{"formula": "ordered Mg₀.₅Hg₀.₂₅Zn₀.₂₅Te", "sg": "P4̄m2, tetragonal", "case": "point defect Ga(Hg), 1-in-4 replacement", "xc": "PBEsol", "remark": "doubtful", "net spin magnetisation per cell [μ_B]": 0.248, "maximum spin magnetic moment on a single atom [μ_B]": 0.048}
{"formula": "Ni2GeO4", "sg": "Fd-3m", "case": "Rh substituting for Ge, 1 in 4", "xc": "r²SCAN+rVV10", "net spin magnetisation per cell [μ_B]": 15, "maximum spin magnetic moment on a single atom [μ_B]": 1.640}
{"formula": "ordered Cs₀.₅K₀.₅InI₂", "sg": "P2/m, monoclinic", "case": "point defect V(In)× (site 2 of 2), supercell size: 32 atoms", "xc": "r²SCAN+rVV10", "net spin magnetisation per cell [μ_B]": 1, "maximum spin magnetic moment on a single atom [μ_B]": 0.175}
{"formula": "Cu₂ZnGeTe₄", "sg": "I4̄2m, tetragonal", "case": "point defect Cr(Zn), 1-in-4 replacement", "xc": "PBEsol", "remark": "doubtful: the moment doesn't fit the electron count, so bands are partly filled on this k-mesh", "net spin magnetisation per cell [μ_B]": 3.854, "maximum spin magnetic moment on a single atom [μ_B]": 3.221}
{"formula": "chalcopyrite CuBSe₂", "sg": "I4̄2d, tetragonal", "case": "point defect Zr(Cu), 1-in-8 replacement", "xc": "r2SCAN", "net spin magnetisation per cell [μ_B]": 1.072, "maximum spin magnetic moment on a single atom [μ_B]": 0.630}
{"formula": "MgHgZnS₃", "sg": "P3m1, trigonal", "case": "point defect Bi(Hg) (site 2 of 2), 1-in-8 replacement", "xc": "r2SCAN", "remark": "doubtful: the moment doesn't fit the electron count, so bands are partly filled on this k-mesh", "net spin magnetisation per cell [μ_B]": 0.697, "maximum spin magnetic moment on a single atom [μ_B]": 0.046}
{"formula": "KBaCoH₆", "sg": "F4̄3m, cubic", "case": "point defect Hᵢ×, supercell size: 36 atoms", "xc": "LDA", "remark": "doubtful: the moment doesn't fit the electron count, so bands are partly filled on this k-mesh", "net spin magnetisation per cell [μ_B]": 0.525, "maximum spin magnetic moment on a single atom [μ_B]": 0.246}
{"formula": "TlMnAlF₆", "sg": "P312, trigonal", "case": "point defect Tlᵢ×, supercell size: 27 atoms", "xc": "PBEsol", "net spin magnetisation per cell [μ_B]": 14, "maximum spin magnetic moment on a single atom [μ_B]": 4.330}